DFT results

1. BaSr2In3Sn3H3 (space group R3): PBEsol heat of formation -0.45 eV atom⁻¹
2. Ca2SrBr6 (space group P-62m): PET-MAD-S 1.6 (machine-learned potential) lowest optical phonon frequency at Γ (imaginary shown as negative) -70.79 cm⁻¹
3. MgCdO2 (space group R-3m), +2.4% biaxial strain in the (0001) plane, other dimensions held: mTASK calculated bandgap 2.75 eV
4. Sc4SbTe4 (space group C2/m): vdW-DF-cx density of states within about 0.2 eV of the Fermi energy 0.356 states/eV per atom
5. In2GaAlSe4 (space group C2), +4.5% (001) biaxial strain, out-of-plane dimension fixed: PBEsol energy relative to the unstrained structure 18.14 meV/atom, mean in-plane stress σ∥ (positive = tensile) 2.155 GPa
6. In4AsPSb2 (space group Cm), +3.6% shear strain between [010] and [100]: r²SCAN0 (remark: doubtful: the step to a band edge, which was taken from another method's bands, may not hold here) calculated bandgap 1.17 eV
7. Ca2Sn4Se5S (space group Cmmm): HISS atomic volume 26.5 Å^3/atom
8. Ru5Al3 (space group P-6m2): PBEsol calculated bandgap 0.00 eV
9. MnIr5 (space group Cmmm): PBEsol lowest optical phonon frequency at Γ (imaginary shown as negative) 122.9 cm⁻¹
10. Ca2InGaP2 (space group P4mm), at 3 GPa: r²SCAN (remark: without LO-TO splitting) top zone-centre optical mode 383 cm⁻¹
11. BaMgAuAg (space group R3m): r²SCAN atomic volume 27.7 Å^3/atom
12. TiNi2 (space group Fd-3m), +1.6% axial strain along [001] at fixed cross-section: WC calculated bandgap 0.00 eV
13. TiWGe (space group P4/nmm): mBEEF atomic volume 15.0 Å^3/atom
14. WSi (space group P4/nmm): GW (G₀W₀@PBEsol) calculated bandgap 0.00 eV
15. Ag2CuIn (space group P4/mmm): PBEsol atomic volume 16.4 Å^3/atom
16. GaInAsN (space group P3m1): PET-OMat-S (machine-learned potential) heat of formation 0.08 eV atom⁻¹
17. Ca3PbF8 (space group Pm-3m), -0.8% biaxial strain in the (001) plane: PET-OMAD-S (machine-learned potential) energy relative to the unstrained structure 0.907 meV/atom, mean in-plane stress σ∥ (positive = tensile) -1.284 GPa
18. LaBiO2I2 (space group P4mm): AM05 calculated bandgap 1.47 eV
19. CaMg2Se3 (space group P-3m1), constrained to the CaMg2S3 lattice: WC calculated bandgap 2.01 eV
20. CdSnSe2 (space group P4/mmm): PBEsol atomic volume 24.2 Å^3/atom
21. BiGaSeTe2 (space group R-3m): rVV10 (remark: without LO-TO splitting) top zone-centre optical mode 163 cm⁻¹
22. Hf2Nb2Cu (space group I4/mmm): HSE06 atomic volume 18.5 Å^3/atom
23. zinc-blende ZnSe (space group F-43m), +3% uniaxial strain along [111]: LDA calculated bandgap 0.89 eV [experiment: unstrained ZnSe (cubic, F-43m): band gap = 2.8 eV]
24. Zr2Ta2Rh (space group I4/mmm): LDA atomic volume 17.8 Å^3/atom